DFT results

r2SCAN and r2SCAN+rVV10 gives CdZnSe2 (space group Pmn21) (remark: signs depend on the cell's orientation) an electronic contribution to the electro-optic coefficient r33 of 2.66 pm/V, an electronic contribution to the electro-optic coefficient r13 of -1.12 pm/V, an electronic contribution to the electro-optic coefficient r23 of -1.08 pm/V, an electronic contribution to the electro-optic coefficient r51 of -1.11 pm/V and an electronic contribution to the electro-optic coefficient r42 of -1.09 pm/V.